Computed values

gaseous SeCl4, name: selenium tetrachloride by ωB97M-V without VV10//ωB97X-D3(BJ) (remark: not checked against measurements) -> average static electronic dipole polarizability 14.9 Å3